With HSE06 hybrid DFT, we obtain for a complex of Si incorporated on the Hf sublattice and Sn incorporated on the Hf sublattice in monoclinic hafnium oxide (charge +1, spin 1/2, about C1 symmetry, nucleus: Hf with 7 O at 2.02 to 2.28 Å, 2.15 Å from the atom with the most spin) (remark: the isotropic part lacks core polarization) a principal ¹⁷⁷Hf hyperfine value (smallest in size) of -9.92 MHz, a principal ¹⁷⁷Hf hyperfine value (middle in size) of -13.0 MHz and a principal ¹⁷⁷Hf hyperfine value (largest in size) of -13.3 MHz.